## cubic cesium lead fluoride (CsPbF3) (Pm-3m, No. 221), cell parameters taken from CsCaF3
DFT (PBEsol) results
remark: doubtful
orientationally averaged effective hole mass (harmonic average): 0.199 m₀

## hexagonal SiGe (P-6m2, No. 187), (10-10) in-plane biaxial strain of -1.5%
DFT (PBE) results
lowest optical phonon frequency at Γ (imaginary shown as negative): 63.91 cm⁻¹

## monoclinic Sc4InAl2GaN8 (P2/m, No. 10), ε_[010] = +2%, uniaxial
HSE03 results
calculated lowest direct bandgap: 1.791 eV

## rhombohedral Ag5Ge2 (R-3m, No. 166), (10-10) in-plane biaxial strain of -0.5%
DFT (PBEsol) results
calculated VBM–CBM gap: 0.00 eV